First-principles data

Ru(acac)(CO)2 adsorbed on the Ru(0001) surface, acac: acetylacetonate | rev-vdW-DF2 | Ru-C bond length within the adsorbate 2.04 Å
clean TiN(100), reaction Si2Cl6 → Si(SiCl3)Cl2* + Cl*, in-plane cell area 1.16 nm² | r2SCAN+rVV10 (remark: this method missed its lab check on barriers; a lower path may exist; an unconfirmed saddle) | transition-state energy (relative to the separated reactants) -2.94 eV
cobalt aluminide in Pm-3m, suspended (111)-oriented film, 0.73 nm in thickness,, 9 atomic planes, top and bottom surfaces terminated by aluminum | r2SCAN on rescaled PBEsol geometries | density of states at the Fermi level 0.660 states/(eV atom)
SiO2(101) (α-cristobalite) with a surface hydroxyl density of 4.9 nm⁻² in the form of single silanols, etch step (*O)2(*S)SiF + HF(g) + HF(g) → (*O)(*S)SiF2 + *OH + HF(g) (HF breaking the Si-O back bond, with a second HF as the proton's relay; S in place of one of the site's O neighbours), 1.63 nm² slab cell | r2SCAN+rVV10 (remark: this method missed its lab check on barriers; a higher saddle may lie on the way) | activation barrier (from the adsorbed state) 1.64 eV | transition-state energy (relative to the separated reactants) 0.28 eV | reverse barrier (from the adsorbed products) 0.84 eV
three-coordinated Si defect (2 × Si, 1 × O neighbors) near the interface of Si(001) with Al2O3, 0.6 Å into the Si from interface 1, the upper (001) face of Si against Al2O3, total charge 0, reaction: Si• + H2O → Si-OH + H | r2SCAN (remark: one path at one site in one model; the released atom ends up bonded, not free; an end point may not be fully relaxed; more than one step, with one saddle converged; the path dips below its start; not checked against measurements) | forward barrier 0.25 eV
Cu in Fm-3m, cleavage through a sheet of Se on Cu sites in the (111) plane, 4.52 Se per nm² or 1 per 4 primitive cells of the plane, neutral cell, cut between atomic planes 2.06 Å apart | PBEsol on rescaled r2SCAN geometries (remark: not checked against measurements) | change in the rigid work of separation per Se atom (from the pure crystal's) -1.45 eV | peak traction (in rigid separation, estimated at r2SCAN's peak opening) 16.5 GPa | relative change in the peak traction (from the pure crystal's, estimated at r2SCAN's peak opening) -30.2 %
O3/h-BN (freestanding monolayer), coverage 0.74 × 10¹⁴ cm⁻², molecular state | RPBE-D3//r2SCAN+rVV10 (remark: not checked against measurements) | adsorption energy (negative if bound) -0.16 eV
CH3O* → CH3* + O* on the Al-terminated Al3Ti(110) surface | rev-vdW-DF2 (remark: this method missed its lab check) | activation barrier from the adsorbed reactant 1.00 eV
amorphous InGaZnO4, O atom (of a hydroxyl; neighbours Zn at 2.04 Å (which has 4 O), Zn at 2.09 Å (5 O), In at 2.15 Å (6 O); H at 0.987 Å; 0.99 Å from the defect) at interstitial H (charge +1; as a hydroxyl; nearest metals Zn at 2.4 Å, Zn at 2.5 Å, Zn at 2.6 Å, In at 2.7 Å and Zn at 2.9 Å), broadening of 1 eV, energy axis shifted so the ZnO peak matches experiment | LAK with a full core hole on r2SCAN geometries (remark: not checked against measurements; a learned potential made the glass; includes a lasting rearrangement of the glass) | peak cross-section of the O K-edge absorption (1st of 2 peaks) 1.51 Mb | peak cross-section of the O K-edge absorption (2nd of 2 peaks) 0.99 Mb
dissociative electron ionization of gaseous Mo(allyl) to Mo⁺, an allyl radical and 2 electrons | CCSD(T)//ωB97X-D3(BJ) (remark: not checked against measurements; a large triples correction) | thermochemical threshold energy at 0 K 8.91 eV
MoSi2 in I4/mmm, C11b structure, in compression along [001], other stresses relaxed | PBEsol (remark: past the first instability in r2SCAN) | true compressive stress (at 18% compressive strain) 148.7 GPa | true compressive stress (at 20% compressive strain) 177.5 GPa | true compressive stress (at 22% compressive strain) 215.8 GPa | true compressive stress (at 24% compressive strain) 259.0 GPa | true compressive stress (at 26% compressive strain) 307.3 GPa | true compressive stress (at 28% compressive strain) 361.0 GPa
gas-phase reaction AlH2(CH2CHCH2) → AlH(CH2CHCH2) + H | CCSD(T)//PBE0-D3(BJ) (remark: not checked against measurements) | reaction enthalpy at 298 K 342.1 kJ/mol